DFT results

| crystal | symmetry | case | theory | remark | result |
|---|---|---|---|---|---|
| rhombohedral AlScTe3 | No. 148 | - | PBEsol | - | bulk elastic modulus 40 GPa |
| ScHf6N8 | Fm-3m | - | HSE12s | - | density of states within about 0.4 eV of the Fermi energy 0.132 states/eV per atom |
| monoclinic SnGe3Si2N8 | No. 12 | point defect Si_{Ge}^{0} (6-fold site), 28-atom supercell | PBEsol | - | average nearest-neighbor outward relaxation at the defect site -0.062 angstrom; largest atomic shift in the host crystal 0.069 angstrom |
| triclinic Cr2Ag2O7 | No. 2 | point defect W_{Cr} (site 1 of 2), substitution level 1/8 | r2SCAN | doubtful: the cells may differ in a second way, such as a distortion that only some of them made, so their differences needn't come from the stated change | substitution energy -1.00 eV |